DFT results

zirconium silicon sulfide in P4/nmm, no. 129 by r²SCAN -> enthalpy of formation -1.4 eV per atom